When Be1 Cd1 Ge2 P4 (space group I-4) is calculated with HSE06 (remark: doubtful: it includes the strain energy of another functional's geometry), the energy relative to the composition-weighted average of CdGeP2 and BeGeP2 in their I-42d forms is 47.07 meV/atom.